DFT results

Be2Al (P63/mmc, no. 194) | r²SCAN | enthalpy of formation: 0.06 eV/atom